Computed values

compound  symmetry  system  theory  remark  result
4H-SiC  -  phosphorus-on-carbon substitution next to hydrogen in an interstitial position, hexagonal C site, spin moment 0 μB in charge state +2 and 1 μB in charge state +1, metastable in charge state +2  HSE06 hybrid DFT  one charge is never the lowest (negative U); the pair isn't bound at some charges; one vibration describes it poorly; such barriers missed their lab check, and real ones can be far lower  hole capture barrier Eb (classical, CCD, initial charge state q = +1) 0.02 eV
ordered Hf₀.₅Zr₀.₅O₂  Pc  tungsten-on-hafnium substitution next to hydrogen in an interstitial position, net spin moment: 0 μB for charge +3, 1 μB for charge +2  HSE06 hybrid DFT  the pair isn't bound at some charges; such barriers missed their lab check, and real ones can be far lower  ΔEb for electron capture, q = +3 (classical, from potential energy curves along the configuration coordinate) 0.94 eV; electron capture barrier from Marcus theory (initial charge state +3) 0.75 eV
beta-Ga2O3  C2/m  Co on Ga's site, on the Ga site with 6 O neighbours at a mean 2.00 Å, net spin 0 μB at charge 0 and 1 μB at charge -1, in a metastable form at charge -1  DD-r2SCAN  the spin is unsure; a lower electronic state was found; a real capture probably passes through an excited state; such barriers missed their lab check, and real ones can be far lower  ΔEb for electron capture, q = 0 (classical, from potential energy curves along the configuration coordinate) 0.04 eV; electron capture barrier from Marcus theory (initial charge state 0) 0.04 eV
cubic GaAs  -  iron-on-gallium substitution, net spin moment: 5 μB for charge 0, 4 μB for charge -1  r2SCAN meta-GGA  such barriers missed their lab check, and real ones can be far lower  ΔEb for electron capture, q = 0 (classical, from potential energy curves along the configuration coordinate) 0.59 eV; electron capture barrier from Marcus theory (initial charge state 0) 0.63 eV; hole capture barrier Eb (classical, CCD, initial charge state q = -1) 0.75 eV; Marcus activation energy for hole capture by the defect in charge state -1 0.66 eV
α-Al2O3  R-3c  La on Al's site next to a vacancy of O, net spin 1 μB at charge +3 and 0 μB at charge +2  DD-r2SCAN  such barriers missed their lab check, and real ones can be far lower  hole capture barrier Eb (classical, CCD, initial charge state q = +2) 0.02 eV; Marcus activation energy for hole capture by the defect in charge state +2 0.02 eV
MgO  Fm-3m  Mn on Mg's site, net spin 3 μB at charge +2 and 4 μB at charge +1  HSE06 hybrid DFT  the carrier changes its orbital on the way; from an extrapolated curve; such barriers missed their lab check, and real ones can be far lower  ΔEb for electron capture, q = +2 (classical, from potential energy curves along the configuration coordinate) 1.86 eV
diamond cubic Si  Fd-3m  Sn on Si's site next to interstitial F, net spin 1 μB at charge 0 and 0 μB at charge -1, in a metastable form at charge 0  r2SCAN meta-GGA  one charge is never the lowest (negative U); such barriers missed their lab check, and real ones can be far lower  ΔEb for electron capture, q = 0 (classical, from potential energy curves along the configuration coordinate) 0.52 eV
cubic In₂O₃  -  mercury-on-indium substitution, In site with 6 O ligands, mean bond length 2.19 Å, net spin moment 1 μB when the charge is 0 and 0 μB when it is -1  HISS  the host also self-traps holes; from an extrapolated curve; such barriers missed their lab check, and real ones can be far lower  hole capture barrier Eb (classical, CCD, initial charge state q = -1) 0.35 eV
wurtzite GaN  P63mc  Zn on Ga's site next to a vacancy of Ga, net spin 3 μB at charge -1 and 2 μB at charge -2  DD-r2SCAN  the spin is unsure; the pair isn't bound at some charges; from an extrapolated curve; such barriers missed their lab check, and real ones can be far lower  ΔEb for electron capture, q = -1 (classical, from potential energy curves along the configuration coordinate) 0.53 eV
monoclinic HfO2  P21/c  C on O's site next to a vacancy of O, on the O site with 4 Hf neighbours at a mean 2.20 Å and the O site with 3 Hf neighbours at a mean 2.08 Å, net spin 1 μB at charge -1 and 0 μB at charge -2, in a metastable form at charge -2  r2SCAN meta-GGA  such barriers missed their lab check, and real ones can be far lower  ΔEb for electron capture, q = -1 (classical, from potential energy curves along the configuration coordinate) 0.07 eV; electron capture barrier from Marcus theory (initial charge state -1) 0.07 eV
alpha-quartz SiO2  P3221  F on O's site next to a vacancy of O, net spin 0 μB at charge +3 and 1 μB at charge +2, in a metastable form at charge +3  HISS  one charge is never the lowest (negative U); the pair isn't bound at some charges; an unsure charge correction; the carrier changes its orbital on the way; one vibration describes it poorly; such barriers missed their lab check, and real ones can be far lower  hole capture barrier Eb (classical, CCD, initial charge state q = +2) 0.12 eV; Marcus activation energy for hole capture by the defect in charge state +2 0.15 eV
wurtzite AlN  P6₃mc  osmium-on-aluminum substitution, net spin moment: 3 μB for charge -2, 2 μB for charge -3  r2SCAN meta-GGA  such barriers missed their lab check, and real ones can be far lower  ΔEb for electron capture, q = -2 (classical, from potential energy curves along the configuration coordinate) 0.10 eV; electron capture barrier from Marcus theory (initial charge state -2) 0.10 eV
hexagonal La₂O₃  -  nitrogen-on-oxygen substitution, net spin moment: 0 μB for charge +7, 1 μB for charge +6, metastable defect configuration for charge +7  r2SCAN meta-GGA  it has rearranged away from the named sites; one charge is never the lowest (negative U); an unsure charge correction; one charge would lose its carrier to a band; the host also self-traps holes; such barriers missed their lab check, and real ones can be far lower  hole capture barrier Eb (classical, CCD, initial charge state q = +6) 0.77 eV
rutile TiO₂  P4₂/mnm  technetium-on-titanium substitution, net spin moment: 3 μB for charge 0, 2 μB for charge -1  r2SCAN meta-GGA  one charge would lose its carrier to a band; depends on the cell's size; the host also self-traps holes; such barriers missed their lab check, and real ones can be far lower  hole capture barrier Eb (classical, CCD, initial charge state q = -1) 0.66 eV
monoclinic ZrO₂  P2₁/c  carbon-on-oxygen substitution, O site with Zr coordination number 3 and average bond distance 2.09 Å, supercell moment 1 μB for charge +5, 0 μB for charge +4, metastable atomic arrangement for charge +5  DD-r2SCAN  it has rearranged away from the named sites; one charge is never the lowest (negative U); one vibration describes it poorly; the host also self-traps holes; such barriers missed their lab check, and real ones can be far lower  hole capture barrier Eb (classical, CCD, initial charge state q = +4) 0.05 eV; Marcus activation energy for hole capture by the defect in charge state +4 0.01 eV
β-Si3N4  P63/m  Mg on Si's site next to Ti on Si's site, net spin 1 μB at charge -1 and 0 μB at charge -2  DD-r2SCAN  from an extrapolated curve; such barriers missed their lab check, and real ones can be far lower  hole capture barrier Eb (classical, CCD, initial charge state q = -2) 0.38 eV